Simulation summary

When B substituting for Si at the metastable form of the coincidence interface of Si-terminated NiSi2(111) with O-terminated α-quartz SiO2(0001) (one solute per 0.88 nm² of interface, lattice-matched at 7:4 surface cells with a 19.1° twist, mismatch strain of 2.4% and 2.4% taken up by SiO₂) is calculated with DFT-r2SCAN (remark: not checked against measurements; an idealized interface, with no sites tried inside the SiO2; the partner has distorted; the clean interface may be only metastable; the fracture surfaces are metastable; the conductor would break within itself first; the bare oxygen-rich face may have a lower form), the E_seg^FS, substitutional solute from bulk NiSi₂ to the NiSi₂ fracture surface (negative = bound) is -1.25 eV.

We ran DFT-r2SCAN on substitutional As at a Si site of the coincidence interface joining Si-terminated NiSi₂(111) to Ti-terminated TiN(111) (one solute per 0.88 nm² of interface, lattice-matched at 7:12 surface cells with a 10.9° twist, mismatch strain of -2.8% and -2.8% taken up by TiN) (remark: not checked against measurements; an idealized interface, with no sites tried inside the TiN; the conductor would break within itself first) and found that its solute energy on the TiN fracture surface minus that on a substitutional site in bulk NiSi₂ is -2.35 eV.